r2SCAN+rVV10 run on α-quartz SiO2(0001) with 9.7 geminal silanols per nm², reaction O-H* + SiMe3(NMe2) → O-SiMe3* + HNMe2 (first ligand exchange), 1.44 nm² cell finished: ΔZPE‡ (transition state minus adsorbed state) = 0.07 eV, zero-point vibrational energy (ZPVE) correction to the TS energy, relative to the separated reactants = 0.03 eV, ZPE correction to the adsorption energy of the unreacted adsorbed state = -0.03 eV, ZPE correction to the reaction energy, separated reactants → separated products = 0.04 eV
r2SCAN+rVV10 run on silicon (100)-(2×1) surface, dimer dangling bonds each saturated by one H, reaction Si-H* + SiH2I2 → Si-SiH2I* + HI (ligand exchange on a hydrogen-ended surface), slab model with a 1.18 nm² lateral cell finished: ΔZPE‡ (transition state minus adsorbed state) = -0.06 eV, zero-point vibrational energy (ZPVE) correction to the TS energy, relative to the separated reactants = -0.05 eV, ZPE correction to the adsorption energy of the unreacted adsorbed state = 0.01 eV, ZPE correction to the reaction energy, separated reactants → separated products = -0.08 eV
r2SCAN+rVV10 run on Si0.5Ge0.5(100)-(2×1), with one H on each dimer atom, etch step H2O2(g) → H2O (near the surface, with no covalent bond to it) + O (on the site's own Si and its neighbour Ge), with the surface's Si-Ge (the named bond) parted (the first reaction of H2O2 near the Si-Ge dimer bond of (*Ge)(*GeH)(*Si)SiH), at a site where one Si atom starts bonded to H at 1.49, Si at 2.36, Ge at 2.40, Ge at 2.45 Å, 1.22 nm² cell (remark: one random arrangement of the alloy) finished: zero-point energy correction to the activation barrier, relative to the adsorbed state = -0.05 eV, ZPE correction to ETS (referenced to separated reactants) = -0.01 eV, ZPE correction to the adsorption energy before reaction = 0.03 eV, zero-point vibrational energy correction to the reaction energy, separated reactants to product = 0.04 eV
r2SCAN+rVV10 run on (10-10) face of GaN with no preadsorbed species, etch step CH3Cl(g) → CH3 (on 1 N) + Cl (on 1 Ga) (CH3Cl breaking its C-Cl bond), simulation box with 0.99 nm² in-plane area finished: ΔZPE‡ (relative to the adsorbed state) = -0.05 eV, zero-point vibrational energy (ZPVE) contribution to the transition state energy relative to isolated reactants = -0.02 eV, zero-point energy correction to the adsorption energy prior to reaction = 0.03 eV, change in zero-point energy from the separated reactants to the product = 0.06 eV
r2SCAN+rVV10 run on otherwise clean Ge(001)-2×1 with an in-plane strain of +1.5%, reaction H* + H* → H2(g) (recombinative desorption) at neighbouring atoms of two dimers in one row (Ge-H and Ge-H), slab model with a 2.64 nm² lateral cell finished: zero-point correction to the activation barrier = -0.12 eV, difference in zero-point energy between the separated products and the reactant state (products minus reactant) = -0.13 eV